First-principles data

PBEsol run on YAgSn (10-10) surface (space group P63mc), film 16.2 angstroms in thickness finished: workfunction = 4.6 eV
vdW-DF3-opt2 run on Ba4GaO (space group Pmn21), (100) surface, 10.6 Å film finished: workfunction = 2.2 eV
LDA run on La2Pd2Au3 (space group C2/m), (001) surface, 20.1 Å film finished: workfunction = 4.7 eV
LDA run on MgTi2Ga2 (100) surface (space group P4/mbm), film 10.4 angstroms in thickness finished: workfunction = 3.9 eV
optB86b-vdW run on Sr2AgBi (110) surface (space group Fm-3m), film 14.0 angstroms in thickness finished: workfunction = 3.2 eV
r²SCAN run on Mo2Rh2Pt5 (100) surface (space group C2/m), film 12.4 angstroms in thickness finished: workfunction = 5.0 eV
PBEsol run on Cu2SiSe4 (101) surface (space group I-42m), film 18.9 angstroms in thickness finished: workfunction = 5.4 eV
SG4 run on Hf6Sn2Ge (space group P-62m), (10-10) surface, 19.6 Å film finished: workfunction = 3.9 eV